First-principles data

| Compound | Space group | System | Method | Remark | Result |
|---|---|---|---|---|---|
| As4Ni4Sr3 | Immm, orthorhombic | - | r2SCAN+rVV10 | - | bulk modulus B 84 GPa |
| Fe4GaV3 | R-3m, rhombohedral | - | r²SCAN | - | magnetic moment 0.6 μB/atom |
| PtGa15Ge4Sb8Te4 | Cm | (10-1) surface | r2SCAN+rVV10 | - | surface energy σ 0.7 J/m² |
| AgTe5 | Cmcm, orthorhombic | - | HSE06 | - | theoretical energy gap 0.0 eV |
| Ba2BiInS5 | Cmc21, orthorhombic | - | r²SCAN | - | optical permittivity ε_opt 6.25 |
| (113)-oriented In3Pd12Ta surface | P4/mmm, tetragonal | - | r²SCAN | - | surface energy σ 1.6 J/m² |
| (100)-oriented Ag2CdS2Se2Sn surface | C2, monoclinic | - | r²SCAN | on (100), next to Ag and S | r2SCAN activation energy for H2 dissociation from the gas phase 1.528 eV; r²SCAN co-adsorption energy of adjacent H2 fragments 1.39 eV; r2SCAN saddle-point energy for H2 dissociation 1.53 eV |
| ZnGa3 | Pm-3m | - | r²SCAN | - | rigidity modulus 8 GPa; elastic modulus 24 GPa |